DFT results

Mn2RhPb (I-4m2) / DFT (PBEsol) / shear modulus 47 GPa / Young's modulus 125 GPa
HgGa4P4Se (R3m) / r2SCAN meta-GGA / shear modulus 44 GPa / Young's modulus 111 GPa
SrW2O6 (C2/m) / r2SCAN meta-GGA / shear modulus 50 GPa / Young's modulus 131 GPa
Ti6InBi (Pm-3) / DFT (PBEsol) / shear modulus 31 GPa / Young's modulus 86 GPa
SrCo2O4 (P21/m) / r2SCAN+U / shear modulus 88 GPa / Young's modulus 224 GPa
LiHg2GaS4 (I-4) / r2SCAN+rVV10 / shear modulus 19 GPa / Young's modulus 51 GPa
SmYS2 (R-3m) / r2SCAN meta-GGA / shear modulus 45.3 GPa / Young's modulus 118 GPa
ZnBeTe2 (P-4m2) / r2SCAN+rVV10 / shear modulus 32 GPa / Young's modulus 81 GPa